Computed values

Task: estimate the r2SCAN+D3(BJ)-ATM result for the (110) surface of LiBa2RuO6 (Fm-3m) (11.3 Å film) (remark: doubtful: it includes the strain energy of another functional's geometry).
Answer: surface energy 0.84 J/m2

Task: estimate the r²SCAN result for the (112̄0) ZnCa surface (R3̄m, rhombohedral) (6.5 Å thin film).
Answer: density of states within about 0.2 eV of the Fermi level 0.826 states/eV per atom

Q: What does r2SCAN+rVV10 give for a neutral sulfur vacancy (site 2 of 3) in Ge₈S₃Se₄Te (Pm, monoclinic) (32 atoms/cell)?
A: The calculated widest gap near the Fermi level is 0.717 eV and the calculated gap between filled and empty levels is 0.717 eV.

Task: estimate the LDA result for Sc6As2Te3Se (P-1).
Answer: density of states within about 0.4 eV of the Fermi level 0.532 states/eV per atom

Q: What does TPSS give for carbon at the nitrogen position (site 2 of 2) in Ga₄N₃P (I4̄2m, tetragonal) (with 16.7% carbon)?
A: The calculated gap between filled and empty levels is 0.000 eV.

Q: What does r²SCAN give for Sc4SnS3 (Cmmm)?
A: The lattice constant a is 7.708 Å, the lattice constant b is 10.82 Å, the lattice constant c is 3.757 Å, the density is 4.181 g/cm³, the mean distance to the nearest neighbour is 2.645 Å and the mean distance from S to its 6 nearest neighbours is 2.664 Å.

Task: estimate the TPSS result for Zr₃SiGe₂ (C2/c, monoclinic).
Answer: density of states within about 0.4 eV of the Fermi level 0.366 states/eV per atom

Task: estimate the PET-OMAD-S (machine-learned potential) result for Sn₆GaBa₂ (Fm3̄m, cubic).
Answer: formation energy -0.41 eV/atom